At the DD-PBE0 on HSE06 geometries level, Ag on Zn's site next to Al on Zn's site in wurtzite ZnO [P63mc] (charge +1, spin 1/2, about C1 symmetry, nucleus: Zn with 4 O at 1.96 to 1.98 Å, 3.15 Å from the atom with the most spin) (remark: the isotropic part lacks core polarization) shows a ⁶⁷Zn Fermi contact parameter a of -6.31 MHz and a ⁶⁷Zn anisotropic hyperfine constant b (A∥ = a + 2b) of -1.22 MHz.